{"formula": "tetragonal HfNi₉Al₂", "sg": "P4/mmm, No. 123", "xc": "r2SCAN", "mean Hf Bader volume [Å^3]": 11.7, "mean Ni Bader volume [Å^3]": 12.9, "mean Al Bader volume [Å^3]": 5.2}
{"formula": "orthorhombic La₃Rh₂Zn₂Si₄", "sg": "Immm, No. 71", "xc": "r2SCAN", "mean La Bader volume [Å^3]": 21.4, "mean Rh Bader volume [Å^3]": 23.6, "mean Zn Bader volume [Å^3]": 15.8, "mean Si Bader volume [Å^3]": 20.1}
{"formula": "tetragonal V₈Rh", "sg": "I4/mmm, No. 139", "xc": "r2SCAN", "mean V Bader volume [Å^3]": 12.5, "mean Rh Bader volume [Å^3]": 19.2}
{"formula": "orthorhombic LaIr₂AlB", "sg": "Cmcm, No. 63", "xc": "r2SCAN", "mean La Bader volume [Å^3]": 20.0, "mean Ir Bader volume [Å^3]": 25.3, "mean Al Bader volume [Å^3]": 6.3, "mean B Bader volume [Å^3]": 9.5}